Simulation summary

YScO3 (space group R32) by DFT-PBE => mass density 4.544 g/cc, average nearest-neighbor distance 2.162 Å, lattice parameter along the a axis 5.598 Å, c-axis lattice parameter 14.69 Å, average distance from the Sc site to its 6 nearest neighbors 2.164 Å; vs lab value: YScO3 (perovskite, Pnma): density 4.931 g/cm³ (from unit-cell volume)
NbMoS₄ (space group P6̄m2, #187) by PBE+D3(BJ) => mass density 4.896 g/cc, average nearest-neighbor distance 2.432 Å, lattice parameter along the a axis 3.224 Å, c-axis lattice parameter 11.95 Å, average distance from the Nb site to its 6 nearest neighbors 2.449 Å
AgCNS (space group P63mc) by DFT-PBEsol => mass density 3.187 g/cc, average nearest-neighbor distance 1.534 Å, lattice parameter along the a axis 4.166 Å, c-axis lattice parameter 11.51 Å, average distance from the Ag site to its first coordination shell 2.134 Å; vs lab value: AgCNS (C2/c): density 3.746 g/cm³
As₄Ga₃AlN₈ (space group P4̄, #81) by DFT-PBE => mass density 5.216 g/cc, average nearest-neighbor distance 1.928 Å, lattice parameter along the a axis 4.388 Å, c-axis lattice parameter 10.71 Å, average distance from the As site to its 4 nearest neighbors 2.193 Å
Sr3HfSn2O9 (space group P4/mmm) by DFT-PBE => mass density 6.508 g/cc, average nearest-neighbor distance 2.226 Å, lattice parameter along the a axis 4.128 Å, c-axis lattice parameter 12.32 Å, average distance from the Sn site to its 6 nearest neighbors 2.059 Å
TaPtNi₂Si₄ (space group Pm, #6) by DFT-PBEsol => mass density 9.033 g/cc, average nearest-neighbor distance 2.327 Å, lattice parameter along the a axis 5.076 Å, lattice constant b 3.474 Å, c-axis lattice parameter 6.506 Å, angle between the a and c axes of the conventional cell 103.9 degrees
Ga₃SbN₄ (space group Amm2, #38) by DFT-PBEsol => mass density 6.294 g/cc, average nearest-neighbor distance 1.982 Å, lattice parameter along the a axis 3.180 Å, lattice constant b 6.963 Å, c-axis lattice parameter 9.221 Å, average distance from the Sb site to its 4 nearest neighbors 2.205 Å
Sr2InNbO6 (space group Fm-3m) by DFT-PBEsol => mass density 5.887 g/cc, average nearest-neighbor distance 2.160 Å, lattice parameter along the a axis 8.145 Å, average distance from the Nb site to its 6 nearest neighbors 1.962 Å